I4₁/amd HfSiO₄(100) deposited on P3̄m1 Pr₂O₃(0001) by r2SCAN+rVV10 -> ideal work of separation 1.95 J/m2, minimum interfacial distance 2.01 Å, interface dipole 1.40 eV
P6₃/mmc Ti₂AlC(0001)/P4/nmm LaSF(001) interface by r2SCAN+rVV10 with HSE06 band edges (remark: this method failed a lab check: a barrier's change between two metals on one substrate) -> electron Schottky barrier -0.382 eV, hole Schottky barrier 2.74 eV
Fm-3m Pd(100) on Fm-3m BaO(100) by r2SCAN+rVV10 with HSE06 band edges (remark: this method failed a lab check: a barrier's change between two metals on one substrate) -> electron Schottky barrier 1.26 eV, hole Schottky barrier 1.96 eV
Pnma La₂TiO₅(100) deposited on F4̄3m ScPtSb(110), coincidence cell 2 by r2SCAN+rVV10 -> ideal work of separation 1.58 J/m2, minimum interfacial distance 1.90 Å, interface dipole -1.59 eV
Zn₄Se₃S (space group R3m, No. 160) by DFT-r2SCAN -> heat of formation -0.87 eV atom⁻¹
F4̄3m GaAs(110)/P6₃22 CaTa₄O₁₁(112̄0) interface by r2SCAN+rVV10 with HSE06 band edges -> valence band offset E_v(GaAs) − E_v(CaTa₄O₁₁) 3.42 eV, conduction band offset E_c(GaAs) − E_c(CaTa₄O₁₁) -0.227 eV
Ni(111)/rhombohedral perovskite-type LaAlO₃(101̄4) stack by r2SCAN+rVV10 with HSE06 band edges -> electron Schottky barrier 1.53 eV
gadolinium copper arsenide GdCuAs₂ (space group P4/nmm, No. 129) by DFT-r2SCAN -> net spin moment 0.00 μ_B/atom
P1̄ In₄Sn₃O₁₂(011̄)/P3̄m1 ZrS₂(0001) interface by r2SCAN+rVV10 with HSE06 band edges -> valence band offset E_v(In₄Sn₃O₁₂) − E_v(ZrS₂) -1.16 eV, conduction band offset E_c(In₄Sn₃O₁₂) − E_c(ZrS₂) -0.0552 eV
intermetallic Tm₂FeAl₃ (space group P6₃/mmc, No. 194) by r2SCAN+rVV10 -> r2SCAN+rVV10 work of adhesion W_ad with Al(001) 2.33 J/m2, γ_int with Al(001) (r²SCAN+rVV10) 0.51 J/m2, W_ad/W_coh with Al(001) (r²SCAN+rVV10) 0.951
WSe₂/Mo₀.₇₅W₀.₂₅S₂ heterobilayer by r2SCAN+rVV10 -> binding energy per unit area 17.7 meV/Å², vdW gap width 3.50 Å, interface dipole -0.0436 eV
C2/m Nb₂Se(001) deposited on Fm3̄m ZrC(100) by r2SCAN+rVV10 -> ideal work of separation 1.99 J/m2, minimum interfacial distance 2.14 Å, contact potential difference (CPD) -0.499 eV